DFT results

| Formula | Symmetry | Theory | Result |
|---|---|---|---|
| D022 HfGa3 | - | r2SCAN | signed spin polarisation of the current (majority +, minority −) 0.00 %; minimum plasma energy ħω_p over all directions 5.12 eV; plasma frequency maximized over polarization directions 5.71 eV; electron mean free path–resistivity product λρ_0 15.1 10⁻¹⁶ Ω m²; best-axis resistivity scaling figure of merit ρ0 × λ 14.6 10⁻¹⁶ Ω m²; (ρλ)_max (worst axis) 16.2 10⁻¹⁶ Ω m² |
| MgSn2O5 | Cmcm | HSE06 | maximum directional lattice thermal conductivity κ_lat at T = 300 K (BTE with HSE06 force constants) 12.27 W/mK |